Computed values

The (110) surface of Tl2ZnSnS4 (I-42m) was studied in r2SCAN+rVV10, where its surface formation energy equals 0.29 J m⁻².

A (101)-oriented surface of As4 Be1 Ge2 Hg1 (I-4) was studied in r²SCAN (remark: may be polar), where its surface formation energy equals 0.70 J m⁻².